Simulation summary

formula & symmetry & system & method & remark & result \\
\hline
monoclinic Pd2SnTe3Se3 & Cm, #8 & neutral Te vacancy (V(Te)) (5-fold site), supercell of 27 atoms & PBEsol+DMFT & - & largest long-lived d-shell local moment in the paramagnetic state 0.036 μ_B; max. d-shell μ_inst 0.872 μ_B \\
orthorhombic VW2Si6(001) & C222, #21 & slab thickness = 12.9 Å & r2SCAN & - & electron work function 4.31 eV \\
rhombohedral HfWTi3C5 & R3m, #160 & neutral Ti antisite on the W site (Ti(W)), supercell of 40 atoms & r2SCAN & - & mean radial shift ⟨Δr⟩ of the defect's first neighbours (negative if inward) 0.001 Å; largest displacement magnitude among host-lattice atoms 0.015 Å \\
trigonal V2CS2 & P-3m1, #164 & neutral C vacancy (Vac(C)), relative to the pure elements, supercell of 35 atoms & MACE-MPA-0 (machine-learned potential) & doubtful: it includes the strain energy of another functional's geometry & defect formation enthalpy ΔHf 1.17 eV \\